DFT results

compound & case & functional & remark & energy of the segregated solute minus that of the solute on a substitutional site in bulk NiAl [eV] \\
\hline
substitutional Si at the Al site of the Σ5 (210)[001] symmetric tilt grain boundary in CsCl-type NiAl & Al substitutional site, 2.1 Å off the boundary plane, 1 solute/0.73 nm² & r²SCAN & not checked against measurements & -0.28 \\